Relaxed structures from a DFT study of Re on In's site in InP (F-43m)

They can include metastable forms and reference structures, such as a clean host or a free molecule. Learned potentials proposed many of the starting structures, and made any amorphous part.

A periodic cell (In127P128Re, charge +2, net moment 2 μB), relaxed in r2SCAN:
256
Lattice="-11.8135 11.8135 11.8135 11.8135 -11.8135 11.8135 11.8135 11.8135 -11.8135" pbc="T T T"
In 11.772 8.865 -8.865
In 8.864 11.773 -8.865
P 7.381 7.381 -7.381
P 13.29 7.412 -7.412
P 10.342 10.343 -7.372
P 7.412 13.29 -7.412
In 5.901 5.902 -5.902
In 11.808 5.92 -5.92
In 8.849 8.85 -5.895
In 5.919 11.808 -5.92
P 7.377 4.427 -4.427
P 13.29 4.443 -4.443
P 4.426 7.378 -4.427
P 10.337 7.384 -4.429
P 7.383 10.338 -4.429
P 4.442 13.29 -4.443
In 11.813 2.961 -2.961
In 17.708 2.964 -2.964
In 8.857 5.903 -2.951
In 14.764 5.91 -2.956
In 5.902 8.857 -2.952
In 2.961 11.814 -2.961
In 5.91 14.765 -2.956
In 2.963 17.709 -2.964
In 5.909 2.948 -2.948
In 2.947 5.91 -2.948
In 11.811 8.858 -2.944
In 8.857 11.812 -2.944
P 7.392 1.478 -1.478
P 13.285 1.481 -1.481
P 19.185 1.471 -1.471
P 4.401 4.401 -1.477
P 10.338 4.432 -1.479
P 16.242 4.429 -1.476
P 1.477 7.393 -1.478
P 7.37 7.371 -1.477
P 13.292 7.381 -1.474
P 4.431 10.339 -1.479
P 10.332 10.333 -1.472
P 1.48 13.286 -1.481
P 7.381 13.292 -1.475
P 4.429 16.242 -1.476
P 1.47 19.185 -1.471
P 1.33 1.33 -1.33
Re -0.001 0 0
In 5.934 0 0
In 11.813 0 0
In 17.692 0 0
In 2.948 2.949 0.041
In 8.869 2.955 0.002
In 14.757 2.955 -0.002
In -0.001 5.935 0
In 5.893 5.894 0.005
In 11.813 5.907 0
In 2.955 8.869 0.002
In 8.851 8.852 0
In -0.001 11.814 0
In 5.906 11.814 0
In 2.955 14.758 -0.002
In -0.001 17.692 0
P 1.33 -1.33 1.33
P -1.331 1.331 1.331
P 7.392 -1.478 1.478
P 13.285 -1.481 1.481
P 19.185 -1.471 1.471
P 4.441 1.471 1.471
P 10.341 1.481 1.481
P 16.233 1.478 1.478
P 1.47 4.442 1.471
P 7.384 4.429 1.476
P 13.287 4.432 1.479
P -1.479 7.393 1.478
P 4.429 7.385 1.476
P 10.334 7.382 1.474
P 1.48 10.342 1.481
P 7.381 10.335 1.474
P -1.481 13.286 1.481
P 4.431 13.288 1.479
P 1.477 16.234 1.478
P -1.472 19.186 1.471
In 5.909 -2.948 2.947
In 2.948 0.041 2.949
In 0.04 2.949 2.949
In 17.716 2.948 2.947
In -2.948 5.91 2.948
In 11.815 8.858 2.944
In 8.857 11.815 2.944
In 2.947 17.717 2.947
In 11.813 -2.961 2.961
In 17.708 -2.963 2.963
In 8.869 0.002 2.955
In 14.757 -0.002 2.955
In 5.918 2.964 2.964
In 11.813 2.961 2.961
In 2.963 5.918 2.964
In 8.861 5.911 2.956
In 14.769 5.903 2.951
In 0.001 8.869 2.955
In 5.91 8.862 2.956
In -2.962 11.813 2.961
In 2.961 11.814 2.961
In -0.002 14.758 2.955
In 5.902 14.77 2.951
In -2.964 17.709 2.963
P 7.377 -4.427 4.427
P 13.29 -4.443 4.443
P 4.401 -1.477 4.401
P 10.338 -1.479 4.432
P 16.242 -1.475 4.429
P 1.471 1.471 4.442
P 7.384 1.476 4.429
P 13.287 1.479 4.432
P -1.477 4.401 4.401
P 4.432 4.432 4.432
P 10.336 4.443 4.443
P 16.248 4.427 4.427
P -4.427 7.378 4.427
P 1.475 7.385 4.429
P 7.386 7.387 4.436
P 13.288 7.384 4.429
P -1.48 10.339 4.432
P 4.442 10.337 4.443
P 10.335 10.336 4.42
P -4.443 13.29 4.443
P 1.478 13.288 4.432
P 7.384 13.289 4.429
P -1.476 16.242 4.429
P 4.426 16.249 4.427
In 5.901 -5.902 5.901
In 11.808 -5.92 5.92
In 8.857 -2.952 5.903
In 14.764 -2.956 5.91
In 2.947 -2.948 5.91
In -0.001 0 5.935
In 5.893 0.005 5.894
In 11.813 0 5.907
In -2.948 2.947 5.91
In 2.963 2.963 5.918
In 8.861 2.956 5.91
In 14.769 2.951 5.903
In -5.902 5.901 5.901
In 0.005 5.894 5.894
In 5.911 5.912 5.912
In 11.818 5.92 5.92
In -2.952 8.857 5.903
In 2.956 8.862 5.91
In 8.865 8.866 5.903
In -5.92 11.808 5.92
In -0.001 11.814 5.907
In 5.919 11.819 5.92
In -2.957 14.765 5.91
In 2.951 14.77 5.903
P 7.381 -7.381 7.381
P 13.29 -7.412 7.412
P 4.426 -4.427 7.378
P 10.337 -4.429 7.384
P 1.478 -1.478 7.393
P 7.37 -1.477 7.371
P 13.292 -1.474 7.381
P -1.479 1.478 7.393
P 4.429 1.476 7.385
P 10.334 1.474 7.381
P -4.427 4.427 7.378
P 1.475 4.429 7.385
P 7.386 4.436 7.387
P 13.288 4.429 7.384
P -7.382 7.381 7.381
P -1.477 7.371 7.371
P 4.435 7.387 7.387
P 10.336 7.412 7.412
P -4.429 10.338 7.384
P 1.474 10.335 7.381
P 7.412 10.337 7.412
P -7.413 13.29 7.412
P -1.475 13.292 7.381
P 4.428 13.289 7.384
In 8.85 -5.895 8.85
In -5.896 8.85 8.85
In 11.772 -8.865 8.865
In 5.902 -2.952 8.857
In 11.811 -2.944 8.858
In 2.955 0.002 8.869
In 8.851 0 8.852
In 11.814 2.944 8.858
In 0.001 2.955 8.869
In 5.91 2.956 8.862
In -2.952 5.903 8.857
In 2.956 5.91 8.862
In 8.865 5.904 8.866
In -0.001 8.852 8.852
In 5.903 8.866 8.866
In 11.854 8.865 8.865
In -8.865 11.773 8.865
In -2.945 11.812 8.858
In 2.943 11.815 8.858
In 8.864 11.854 8.865
P 10.342 -7.372 10.342
P 7.384 -4.429 10.338
P 4.432 -1.479 10.339
P 10.332 -1.472 10.333
P 1.48 1.481 10.341
P 7.381 1.475 10.335
P -1.479 4.432 10.339
P 4.442 4.443 10.337
P 10.335 4.42 10.335
P -4.429 7.384 10.338
P 1.474 7.381 10.335
P 7.412 7.412 10.337
P -7.372 10.343 10.342
P -1.473 10.333 10.333
P 4.42 10.336 10.335
P 10.482 10.483 10.483
In 8.864 -8.865 11.773
In 5.919 -5.92 11.808
In 2.961 -2.961 11.813
In 8.858 -2.944 11.812
In -0.001 0 11.813
In 5.906 0 11.813
In 8.858 2.944 11.815
In -2.962 2.961 11.813
In 2.961 2.961 11.814
In -5.921 5.92 11.808
In -0.001 5.907 11.813
In 5.919 5.92 11.819
In -8.865 8.865 11.773
In -2.945 8.858 11.812
In 2.944 8.858 11.815
In 8.864 8.865 11.854
P 7.412 -7.412 13.29
P 4.442 -4.443 13.29
P 1.48 -1.481 13.286
P 7.381 -1.475 13.292
P -1.481 1.481 13.285
P 4.432 1.479 13.288
P -4.443 4.443 13.29
P 1.478 4.432 13.288
P 7.384 4.429 13.289
P -7.413 7.412 13.29
P -1.475 7.381 13.292
P 4.428 7.384 13.289
In 5.91 -2.956 14.765
In 2.955 -0.002 14.758
In -0.002 2.955 14.757
In 5.903 2.952 14.77
In -2.957 5.91 14.765
In 2.951 5.903 14.77
P 4.429 -1.476 16.242
P 1.477 1.478 16.234
P -1.476 4.429 16.242
P 4.426 4.427 16.249
In 2.963 -2.963 17.709
In -0.001 0 17.692
In 2.947 2.948 17.717
In -2.964 2.963 17.709
P 1.47 -1.471 19.185
P -1.472 1.471 19.185

A periodic cell (In127P128Re, charge +1, net moment 1 μB), relaxed in r2SCAN:
256
Lattice="-11.8135 11.8135 11.8135 11.8135 -11.8135 11.8135 11.8135 11.8135 -11.8135" pbc="T T T"
In 11.784 8.879 -8.879
In 8.888 11.794 -8.883
P 7.383 7.381 -7.381
P 13.29 7.415 -7.415
P 10.341 10.34 -7.375
In 5.903 5.903 -5.903
In 11.811 5.924 -5.924
In 8.856 8.854 -5.9
In 5.92 11.81 -5.922
In 8.862 14.758 -5.91
P 7.378 4.426 -4.426
P 13.289 4.443 -4.443
P 4.426 7.377 -4.426
P 10.337 7.383 -4.428
P 7.383 10.336 -4.43
P 4.441 13.289 -4.442
In 11.813 2.962 -2.961
In 17.719 2.958 -2.958
In 8.857 5.903 -2.952
In 14.766 5.91 -2.956
In 5.904 8.857 -2.953
In 2.96 11.814 -2.961
In 5.908 14.766 -2.957
In 5.905 2.948 -2.947
In 2.951 5.904 -2.945
In 11.813 8.859 -2.948
In 8.858 11.812 -2.948
P 7.387 1.476 -1.475
P 13.286 1.481 -1.48
P 19.196 1.474 -1.474
P 4.403 4.4 -1.47
P 10.337 4.431 -1.477
P 16.244 4.429 -1.478
P 1.478 7.39 -1.477
P 7.371 7.371 -1.475
P 13.292 7.382 -1.475
P 4.431 10.338 -1.478
P 10.333 10.333 -1.473
P 1.479 13.287 -1.481
P 7.381 13.292 -1.475
P 4.429 16.244 -1.477
P 1.472 19.189 -1.474
P 1.337 1.331 -1.33
Re -0.001 0 0
In 5.914 0 0
In 11.813 0 0
In 17.712 0 0
In 2.925 2.93 0.02
In 8.864 2.954 0.002
In 14.763 2.954 -0.001
In -0.001 5.923 0
In 5.892 5.891 0.004
In 11.813 5.906 0
In 2.954 8.866 0.002
In 8.852 8.853 0
In -0.001 11.814 0
In 5.906 11.813 0
In 2.954 14.761 -0.002
In -0.001 17.704 0
In 2.925 20.696 -0.02
P 1.337 -1.331 1.331
P 22.289 1.33 1.331
P 7.387 -1.476 1.476
P 13.286 -1.481 1.481
P 19.195 -1.474 1.474
P 4.43 1.474 1.474
P 10.34 1.481 1.481
P 16.239 1.476 1.476
P 1.472 4.438 1.474
P 7.382 4.429 1.478
P 13.289 4.431 1.478
P 19.223 4.4 1.471
P -1.479 7.39 1.477
P 4.429 7.384 1.477
P 10.334 7.382 1.475
P 1.479 10.34 1.481
P 7.381 10.335 1.475
P -1.48 13.287 1.48
P 4.431 13.289 1.478
P 1.478 16.237 1.477
P -1.473 19.188 1.474
In 5.905 -2.948 2.947
In 2.925 0.02 2.931
In 0.029 2.934 2.935
In 17.721 2.948 2.948
In 11.813 8.859 2.948
In 8.858 11.815 2.948
In 2.951 17.723 2.945
In 11.813 -2.961 2.961
In 17.719 -2.959 2.958
In 8.864 0.002 2.953
In 14.763 -0.002 2.953
In 5.907 2.958 2.958
In 11.813 2.961 2.961
In 2.956 5.913 2.96
In 8.86 5.91 2.957
In 14.769 5.903 2.952
In -0.001 8.866 2.955
In 5.908 8.861 2.957
In -2.961 11.814 2.961
In 2.96 11.813 2.961
In -0.001 14.762 2.955
In 5.904 14.77 2.953
In -2.958 17.714 2.96
P 7.378 -4.426 4.426
P 13.289 -4.444 4.443
P 4.403 -1.471 4.4
P 10.337 -1.478 4.43
P 16.243 -1.478 4.429
P 1.472 1.474 4.438
P 7.383 1.478 4.428
P 13.289 1.477 4.43
P 19.223 1.47 4.4
P -1.477 4.398 4.398
P 4.429 4.433 4.433
P 10.337 4.443 4.443
P 16.248 4.426 4.426
P -4.427 7.377 4.426
P 1.475 7.385 4.431
P 7.386 7.388 4.437
P 13.288 7.383 4.429
P -1.479 10.339 4.432
P 4.441 10.338 4.442
P 10.335 10.337 4.424
P -4.442 13.289 4.442
P 1.478 13.289 4.432
P 7.384 13.291 4.43
P -1.476 16.242 4.431
P 4.426 16.25 4.426
In 5.903 -5.903 5.903
In 11.811 -5.924 5.924
In 8.858 -2.952 5.903
In 14.766 -2.957 5.909
In 2.951 -2.945 5.904
In -0.001 0 5.923
In 5.892 0.003 5.891
In 11.813 0 5.906
In 2.956 2.96 5.913
In 8.86 2.956 5.909
In 14.769 2.952 5.903
In -5.904 5.903 5.903
In 0.001 5.89 5.89
In 5.909 5.911 5.911
In 11.815 5.924 5.924
In -2.954 8.857 5.904
In 2.955 8.862 5.91
In 8.862 8.869 5.91
In 14.77 8.854 5.901
In -5.921 11.81 5.923
In -0.001 11.814 5.908
In 5.92 11.817 5.922
In -2.956 14.766 5.911
In 2.953 14.77 5.904
P 7.383 -7.381 7.381
P 13.29 -7.415 7.416
P 4.426 -4.426 7.377
P 10.338 -4.429 7.383
P 1.478 -1.477 7.39
P 7.372 -1.476 7.371
P 13.292 -1.475 7.381
P -1.479 1.477 7.39
P 4.429 1.477 7.383
P 10.334 1.475 7.381
P -4.427 4.426 7.377
P 1.475 4.43 7.385
P 7.386 4.436 7.387
P 13.288 4.429 7.383
P -1.476 7.37 7.37
P 4.435 7.388 7.388
P 10.336 7.415 7.415
P 16.243 7.381 7.381
P -4.431 10.336 7.385
P 1.475 10.336 7.383
P 7.409 10.343 7.413
P -7.411 13.284 7.414
P -1.476 13.291 7.383
P 4.43 13.292 7.385
In 11.784 -8.879 8.879
In 8.856 -5.9 8.854
In 5.904 -2.953 8.857
In 11.813 -2.948 8.859
In 2.955 0.001 8.866
In 8.853 -0.001 8.853
In 11.813 2.948 8.859
In -0.001 2.954 8.866
In 5.908 2.956 8.861
In -2.954 5.904 8.857
In 2.955 5.91 8.861
In 8.862 5.91 8.868
In 14.77 5.901 8.854
In -5.906 8.855 8.855
In -0.001 8.852 8.852
In 5.907 8.866 8.866
In 11.842 8.879 8.879
In -2.95 11.812 8.86
In 2.949 11.815 8.86
In 8.888 11.833 8.883
P 10.341 -7.375 10.34
P 7.384 -4.43 10.337
P 4.431 -1.479 10.338
P 10.333 -1.473 10.333
P 1.479 1.48 10.34
P 7.381 1.475 10.335
P -1.479 4.432 10.338
P 4.441 4.442 10.338
P 10.335 4.424 10.336
P -4.431 7.385 10.335
P 1.475 7.383 10.336
P 7.41 7.413 10.343
P -7.383 10.339 10.339
P -1.474 10.333 10.333
P 4.425 10.338 10.338
P 10.475 10.483 10.483
In 8.888 -8.883 11.794
In 5.92 -5.922 11.81
In 2.96 -2.961 11.814
In 8.858 -2.948 11.812
In -0.001 0 11.814
In 5.906 0 11.814
In 8.858 2.948 11.815
In -2.961 2.961 11.814
In 2.96 2.961 11.813
In -5.921 5.922 11.81
In 0 5.907 11.813
In 5.92 5.922 11.817
In -2.95 8.86 11.812
In 2.949 8.86 11.815
In 8.888 8.883 11.833
P 4.441 -4.442 13.289
P 1.479 -1.48 13.287
P 7.381 -1.475 13.292
P -1.48 1.48 13.287
P 4.431 1.478 13.289
P -4.442 4.442 13.289
P 1.478 4.432 13.289
P 7.384 4.43 13.291
P -7.411 7.413 13.284
P -1.476 7.383 13.291
P 4.43 7.385 13.291
In 8.862 -5.909 14.759
In 5.909 -2.956 14.767
In 2.955 -0.001 14.762
In 0 2.954 14.761
In 5.904 2.953 14.77
In -2.956 5.91 14.765
In 2.953 5.904 14.77
P 4.429 -1.477 16.244
P 1.478 1.477 16.238
P -1.476 4.43 16.242
P 4.426 4.426 16.25
In -0.001 0 17.704
In 2.951 2.945 17.723
In -2.957 2.96 17.714
P 1.472 -1.474 19.189
P -1.473 1.474 19.189
In 2.925 -0.02 20.697

A periodic cell (In127P128Re), relaxed in r2SCAN:
256
Lattice="-11.8135 11.8135 11.8135 11.8135 -11.8135 11.8135 11.8135 11.8135 -11.8135" pbc="T T T"
In 11.81 8.901 -8.899
In 8.899 11.809 -8.898
P 7.381 7.382 -7.382
P 13.283 7.412 -7.411
P 10.338 10.338 -7.382
P 7.411 13.283 -7.411
In 5.904 5.904 -5.905
In 11.813 5.923 -5.923
In 8.86 8.86 -5.909
In 5.922 11.813 -5.923
P 7.377 4.426 -4.427
P 13.288 4.441 -4.441
P 4.425 7.376 -4.426
P 10.335 7.384 -4.43
P 7.383 10.335 -4.43
P 4.44 13.289 -4.441
In 11.814 2.959 -2.96
In 17.722 2.952 -2.953
In 8.857 5.904 -2.954
In 14.767 5.908 -2.956
In 5.904 8.857 -2.954
In 11.813 8.86 -2.953
In 2.959 11.815 -2.96
In 8.859 11.814 -2.953
In 5.908 14.768 -2.956
In 2.952 17.724 -2.953
In 5.899 2.948 -2.949
In 2.948 5.898 -2.948
P 7.384 1.476 -1.476
P 13.287 1.479 -1.48
P 19.196 1.476 -1.475
P 4.401 4.401 -1.469
P 10.337 4.43 -1.478
P 16.243 4.429 -1.478
P 1.476 7.384 -1.476
P 7.372 7.372 -1.476
P 13.291 7.383 -1.476
P 4.43 10.337 -1.478
P 10.333 10.334 -1.475
P 1.479 13.289 -1.479
P 7.382 13.292 -1.477
P 4.429 16.245 -1.478
P 1.475 19.198 -1.475
P 1.332 1.332 -1.332
Re -0.001 0 0.001
In 5.906 0 0
In 11.812 0 0
In 17.72 0 0.001
In 2.914 2.913 0.005
In 8.86 2.953 0
In 14.765 2.953 0
In 0 5.905 0.001
In 5.89 5.889 0.001
In 11.813 5.906 0
In 2.953 8.86 0
In 8.853 8.853 -0.002
In 0 11.813 0
In 5.906 11.813 -0.001
In 2.953 14.767 0
In 0 17.722 0.001
P 1.332 -1.332 1.334
P -1.333 1.332 1.334
P 7.384 -1.476 1.477
P 13.287 -1.48 1.48
P 19.196 -1.476 1.477
P 4.43 1.476 1.477
P 10.338 1.479 1.48
P 16.241 1.476 1.477
P 1.476 4.43 1.477
P 7.383 4.43 1.478
P 13.289 4.43 1.478
P -1.476 7.384 1.476
P 4.43 7.383 1.478
P 10.335 7.383 1.476
P 1.479 10.338 1.48
P 7.382 10.336 1.475
P -1.48 13.288 1.48
P 4.43 13.29 1.477
P 1.476 16.243 1.477
P -1.476 19.198 1.477
In 5.899 -2.948 2.95
In 2.914 0.005 2.915
In 0.004 2.914 2.915
In 17.726 2.948 2.949
In -2.949 5.899 2.949
In 2.948 17.728 2.949
In 11.814 -2.96 2.96
In 17.722 -2.953 2.954
In 8.86 0 2.954
In 14.765 0 2.954
In 5.905 2.953 2.954
In 11.811 2.96 2.96
In 2.953 5.904 2.954
In 8.859 5.909 2.956
In 14.768 5.905 2.954
In 0 8.86 2.953
In 5.909 8.859 2.956
In 11.813 8.86 2.952
In -2.96 11.814 2.96
In 2.96 11.812 2.96
In 8.859 11.814 2.952
In 0 14.766 2.954
In 5.904 14.769 2.954
In -2.953 17.723 2.954
P 7.377 -4.426 4.427
P 13.287 -4.442 4.442
P 4.402 -1.469 4.403
P 10.336 -1.478 4.432
P 16.242 -1.478 4.43
P 1.476 1.476 4.431
P 7.383 1.478 4.431
P 13.288 1.478 4.431
P -1.47 4.402 4.402
P 4.432 4.432 4.432
P 10.338 4.442 4.442
P 16.248 4.426 4.426
P -4.427 7.377 4.426
P 1.478 7.383 4.43
P 7.387 7.388 4.436
P 13.29 7.384 4.43
P -1.478 10.337 4.43
P 4.441 10.338 4.441
P 10.337 10.338 4.428
P -4.442 13.288 4.441
P 1.477 13.289 4.43
P 7.383 13.291 4.43
P -1.478 16.244 4.43
P 4.426 16.25 4.426
In 5.904 -5.905 5.905
In 11.812 -5.924 5.924
In 8.857 -2.954 5.906
In 14.766 -2.956 5.909
In 2.949 -2.948 5.9
In 0 0 5.907
In 5.89 0.001 5.891
In 11.813 0 5.908
In -2.949 2.949 5.9
In 2.954 2.954 5.905
In 8.859 2.956 5.91
In 14.768 2.954 5.905
In -5.906 5.905 5.905
In 0.001 5.89 5.89
In 5.909 5.909 5.909
In 11.814 5.924 5.924
In -2.955 8.858 5.904
In 2.956 8.86 5.909
In 8.865 8.865 5.914
In -5.924 11.813 5.923
In 0 11.813 5.906
In 5.923 11.814 5.924
In -2.956 14.767 5.908
In 2.954 14.769 5.905
P 7.381 -7.383 7.382
P 13.282 -7.413 7.412
P 4.426 -4.427 7.378
P 10.335 -4.431 7.385
P 1.476 -1.476 7.385
P 7.372 -1.475 7.373
P 13.29 -1.477 7.384
P -1.477 1.476 7.385
P 4.43 1.479 7.384
P 10.335 1.477 7.384
P -4.427 4.427 7.377
P 1.478 4.43 7.384
P 7.388 4.437 7.389
P 13.29 4.431 7.384
P -7.383 7.383 7.382
P -1.476 7.373 7.372
P 4.436 7.388 7.388
P 10.344 7.413 7.412
P -4.431 10.335 7.383
P 1.476 10.336 7.383
P 7.411 10.344 7.412
P -7.413 13.283 7.411
P -1.477 13.291 7.382
P 4.43 13.291 7.384
In 11.809 -8.901 8.9
In 8.86 -5.91 8.861
In 5.905 -2.955 8.858
In 11.813 -2.954 8.861
In 2.954 0.001 8.861
In 8.853 -0.001 8.855
In 0 2.954 8.861
In 5.909 2.957 8.861
In 11.813 2.953 8.861
In -2.955 5.905 8.857
In 2.956 5.909 8.86
In 8.865 5.915 8.866
In -5.91 8.861 8.86
In -0.002 8.854 8.854
In 5.914 8.866 8.866
In 11.817 8.901 8.901
In -8.9 11.809 8.9
In -2.953 11.813 8.86
In 2.952 11.813 8.86
In 8.899 11.818 8.9
P 10.337 -7.384 10.339
P 7.383 -4.431 10.336
P 4.43 -1.478 10.338
P 10.334 -1.475 10.335
P 1.479 1.48 10.339
P 7.383 1.477 10.337
P -1.479 4.431 10.337
P 4.441 4.442 10.339
P 10.337 4.43 10.339
P -4.431 7.384 10.336
P 1.475 7.383 10.336
P 7.411 7.412 10.345
P -7.384 10.338 10.338
P -1.476 10.334 10.334
P 4.428 10.338 10.338
P 10.48 10.481 10.482
In 8.899 -8.9 11.811
In 5.923 -5.924 11.813
In 2.959 -2.96 11.814
In 8.86 -2.954 11.814
In -0.001 0 11.813
In 5.907 0 11.814
In -2.961 2.96 11.814
In 2.959 2.96 11.812
In 8.86 2.953 11.814
In -5.924 5.924 11.813
In -0.001 5.907 11.813
In 5.923 5.924 11.815
In -8.9 8.901 11.81
In -2.954 8.86 11.814
In 2.952 8.86 11.814
In 8.899 8.9 11.819
P 7.411 -7.412 13.284
P 4.44 -4.442 13.289
P 1.479 -1.48 13.288
P 7.382 -1.477 13.291
P -1.481 1.48 13.288
P 4.43 1.478 13.29
P -4.442 4.442 13.289
P 1.477 4.431 13.29
P 7.384 4.431 13.292
P -7.412 7.412 13.284
P -1.477 7.383 13.291
P 4.429 7.384 13.292
In 5.908 -2.956 14.767
In 2.953 0 14.765
In -0.001 2.953 14.766
In 5.904 2.954 14.769
In -2.957 5.909 14.768
In 2.953 5.905 14.77
P 4.429 -1.478 16.243
P 1.475 1.476 16.242
P -1.479 4.429 16.244
P 4.425 4.426 16.25
In 2.952 -2.953 17.722
In -0.001 0 17.721
In 2.948 2.948 17.727
In -2.954 2.953 17.723
P 1.475 -1.475 19.197
P -1.476 1.475 19.197
